Computed values

oxygen on Ni(111), after 3 L of O2 at 350 K by PET-MAD (a learned potential) => adsorption energy of the last O atoms -2.45 eV, mean O adsorption energy -3.15 eV
O/Ti(0001) system after a total O2 exposure of 1000 L at T = 250 K by r2SCAN (VASP) => adsorption energy of the last O atoms -4.74 eV, mean O adsorption energy -5.74 eV
oxygen left on a one-atom-thick platinum overlayer on the (111) face of iridium by an exposure of 100 L to O2 at 300 K by BEEF-vdW (VASP) => adsorption energy of the last O atoms -0.55 eV, mean O adsorption energy -0.47 eV
O/Co(0001) system after a total O2 exposure of 10 L at T = 300 K by the mean of r2SCAN and BEEF-vdW (remark: a bulk oxide is more stable) => adsorption energy of the last O atoms -2.20 eV, mean O adsorption energy -2.46 eV
O/Ir(111) system after a total O2 exposure of 50 L at T = 280 K by BEEF-vdW (VASP, hop ceiling: 3) => adsorption energy of the last O atoms -0.62 eV, mean O adsorption energy -1.27 eV
oxygen on a monolayer of Mo on W(110), after 150 L of O2 at 400 K by r2SCAN (VASP) => adsorption energy of the last O atoms -3.40 eV, mean O adsorption energy -4.06 eV
oxygen on Ta(110), after 300 L of O2 at 600 K by PET-MAD (a learned potential) => adsorption energy of the last O atoms -4.82 eV, mean O adsorption energy -5.61 eV
O/Ru(0001) system after a total O2 exposure of 2 L at T = 200 K by BEEF-vdW (VASP) => adsorption energy of the last O atoms -2.12 eV, mean O adsorption energy -2.35 eV